| Crystal | Space group | Functional | Position of the strongest infrared absorption band [cm^-1] | Infrared intensity IIR of the strongest IR-active phonon [km/mol] | Combined IR intensity of all vibrational modes [km/mol] | max. polar LO freq. [cm^-1] | measured |
|---|---|---|---|---|---|---|---|
| SrHI | P4/nmm | r2SCAN+rVV10 and r2SCAN | 759 | 2205 | 3410 | 1001 | - |
| SnSe₂ | Fd3̄m | r2SCAN+rVV10 and r2SCAN | 153 | 560 | 718 | 245 | - |
| Sr4BiO(PO4)3 | P21/m | r2SCAN meta-GGA | 954 | 1975 | 13680 | 1130 | - |
| BaAg2O2 | I41/amd | r2SCAN meta-GGA | 493 | 767 | 2091 | 570 | - |
| Ga2GeSe | I-42d | r2SCAN meta-GGA | 184 | 202 | 762 | 302 | - |
| Cu2InGaTe4 | I-4 | r2SCAN+rVV10 and r2SCAN | 199 | 283 | 820 | 207 | - |
| Pb2O3 | R-3 | r2SCAN meta-GGA | 409 | 1335 | 3832 | 541 | - |
| orthorhombic Sb₂Se₃ | Pnma | r2SCAN+rVV10 and r2SCAN | 152 | 496 | 993 | 233 | - |
| PdO₂ | P3̄m1 | r2SCAN+rVV10 and r2SCAN | 540 | 1980 | 2013 | 638 | - |
| wurtzite ZnS | P6₃mc | r2SCAN meta-GGA | 275 | 340 | 527 | 343 | ZnS (ZnS structure): zone-centre LO phonon 350 cm⁻¹ (infrared reflectivity oscillator fit) |
| C₈H₁₆Au₂N₈Zn | C2/m | r2SCAN+rVV10 and r2SCAN | 985 | 849 | 4990 | 3515 | - |
| MgBeSe₂ | I4̄2d | r2SCAN meta-GGA | 422 | 467 | 1709 | 510 | - |